Q: What does r2SCAN and PBEsol give for rhombohedral NbO₁₂Y₆ in R3̄?
A: The ε∞ is 8.33, the ionic part of the relative permittivity is 14.4, the real part of the refractive index is 2.89, the birefringence is 0.432, the normal-incidence reflectivity from ε∞ is 0.236 and the αe is 43.6 Å³ per formula unit.

Task: estimate the HSE06 result for tetragonal O₃SrZr.
Answer: ε∞ 4.02, real part of the refractive index 2.01, birefringence 0.026, normal-incidence reflectivity from ε∞ 0.112 and αe 8.34 Å³ per formula unit

Q: What does HSE06 give for Ga2SnSe4 in Cccm?
A: The ε∞ is 9.20, the real part of the refractive index is 3.03, the birefringence is 0.096, the normal-incidence reflectivity from ε∞ is 0.254 and the αe is 31.0 Å³ per formula unit.

Task: estimate the HSE06 result for tetragonal Bi₂Ca₂SeSr₂ in I4/mmm.
Answer: ε∞ 9.54, real part of the refractive index 3.09, birefringence 0.101, normal-incidence reflectivity from ε∞ 0.261 and αe 43.7 Å³ per formula unit

Task: estimate the HSE06 result for Ba(N3)2 in P21/m.
Answer: ε∞ 2.88, real part of the refractive index 1.70, birefringence 0.311, normal-incidence reflectivity from ε∞ 0.067 and αe 10.5 Å³ per formula unit

Q: What does r2SCAN+U and HSE06 give for rhombohedral NiO₈S₂Sr in R3̄?
A: The ε∞ is 2.82, the ionic part of the relative permittivity is 5.22, the real part of the refractive index is 1.68, the birefringence is 0.023, the normal-incidence reflectivity from ε∞ is 0.064 and the αe is 12.6 Å³ per formula unit.

Task: estimate the r2SCAN result for orthorhombic Hf₂O₉P₂ in Cmce.
Answer: ε∞ 3.17, ionic part of the relative permittivity 6.75, real part of the refractive index 1.78, birefringence 0.123, normal-incidence reflectivity from ε∞ 0.079 and αe 17.0 Å³ per formula unit

Q: What does HSE06 give for trigonal HfLaO₆Ta in P3̄1c?
A: The ε∞ is 3.86, the real part of the refractive index is 1.97, the birefringence is 0.143, the normal-incidence reflectivity from ε∞ is 0.106 and the αe is 15.0 Å³ per formula unit.

Q: What does r2SCAN and r2SCAN+rVV10 give for hexagonal AgLa₃Se₇Sn in P6₃?
A: The ε∞ is 8.12, the ionic part of the relative permittivity is 8.50, the real part of the refractive index is 2.85, the birefringence is 0.001, the normal-incidence reflectivity from ε∞ is 0.231 and the αe is 53.5 Å³ per formula unit.

Q: What does r2SCAN give for rhombohedral La₃O₆Y in R3̄?
A: The ε∞ is 3.95, the ionic part of the relative permittivity is 12.1, the real part of the refractive index is 1.99, the birefringence is 0.026, the normal-incidence reflectivity from ε∞ is 0.109 and the αe is 20.7 Å³ per formula unit.

Q: What does HSE06 give for monoclinic Ca₂FeO₆Ta in P2₁/c?
A: The ε∞ is 4.52, the real part of the refractive index is 2.13, the birefringence is 0.014, the normal-incidence reflectivity from ε∞ is 0.130 and the αe is 15.1 Å³ per formula unit.

Q: What does HSE06 give for triclinic NaO₉P₃Sr in P1̄?
A: The ε∞ is 2.41, the real part of the refractive index is 1.55, the birefringence is 0.028, the normal-incidence reflectivity from ε∞ is 0.047 and the αe is 14.0 Å³ per formula unit.

Task: estimate the r2SCAN and r2SCAN+rVV10 result for Hf2Se3S in P-3m1.
Answer: ε∞ 9.07, ionic part of the relative permittivity 21.0, real part of the refractive index 3.01, birefringence 0.921, normal-incidence reflectivity from ε∞ 0.251 and αe 25.7 Å³ per formula unit

Q: What does r2SCAN give for monoclinic LaO₆Y₃ in C2?
A: The ε∞ is 3.83, the ionic part of the relative permittivity is 10.2, the real part of the refractive index is 1.96, the birefringence is 0.005, the normal-incidence reflectivity from ε∞ is 0.105 and the αe is 18.3 Å³ per formula unit.

Task: estimate the r2SCAN and r2SCAN+rVV10 result for orthorhombic BaKPSe₄ in Pnma.
Answer: ε∞ 4.54, ionic part of the relative permittivity 4.87, real part of the refractive index 2.13, birefringence 0.149, normal-incidence reflectivity from ε∞ 0.131 and αe 28.0 Å³ per formula unit

Q: What does HSE06 give for tetragonal HgI₆Tl₄ in P4/mnc?
A: The ε∞ is 6.21, the real part of the refractive index is 2.49, the birefringence is 0.098, the normal-incidence reflectivity from ε∞ is 0.183 and the αe is 61.2 Å³ per formula unit.

Task: estimate the r2SCAN result for orthorhombic S₅Sm₂Sn in Pbam.
Answer: ε∞ 9.14, ionic part of the relative permittivity 11.4, real part of the refractive index 3.02, birefringence 0.088, normal-incidence reflectivity from ε∞ 0.253 and αe 30.2 Å³ per formula unit

Q: What does r2SCAN give for DyNbO4 in I41/a?
A: The ε∞ is 4.45, the ionic part of the relative permittivity is 14.1, the real part of the refractive index is 2.11, the birefringence is 0.067, the normal-incidence reflectivity from ε∞ is 0.127 and the αe is 9.43 Å³ per formula unit.

Task: estimate the HSE06 result for orthorhombic C₂H₈Cl₂MnN₄O₂ in Iba2.
Answer: ε∞ 2.66, real part of the refractive index 1.63, birefringence 0.045, normal-incidence reflectivity from ε∞ 0.058 and αe 17.1 Å³ per formula unit

Q: What does r2SCAN give for rhombohedral B₂GeMgO₆ in R3̄?
A: The ε∞ is 3.16, the ionic part of the relative permittivity is 5.07, the real part of the refractive index is 1.78, the birefringence is 0.124, the normal-incidence reflectivity from ε∞ is 0.078 and the αe is 8.68 Å³ per formula unit.

Task: estimate the HSE06 result for cubic O₇Sn₂Ta₂ in Fd3̄m.
Answer: ε∞ 6.31, real part of the refractive index 2.51, birefringence 0.000, normal-incidence reflectivity from ε∞ 0.185 and αe 22.9 Å³ per formula unit

Task: estimate the HSE06 result for NpH3CPO5 in P-1.
Answer: ε∞ 2.66, real part of the refractive index 1.63, birefringence 0.088, normal-incidence reflectivity from ε∞ 0.057 and αe 12.2 Å³ per formula unit

Q: What does HSE06 give for trigonal AgCoCrF₆ in P3̄1c?
A: The ε∞ is 2.39, the real part of the refractive index is 1.55, the birefringence is 0.055, the normal-incidence reflectivity from ε∞ is 0.046 and the αe is 9.38 Å³ per formula unit.

Task: estimate the HSE06 result for BaP2O6 in P212121.
Answer: ε∞ 2.60, real part of the refractive index 1.61, birefringence 0.006, normal-incidence reflectivity from ε∞ 0.055 and αe 10.5 Å³ per formula unit
As measured, BaP2O6 (amorphous) has a refractive index of 1.5899 (at 546.1 nm).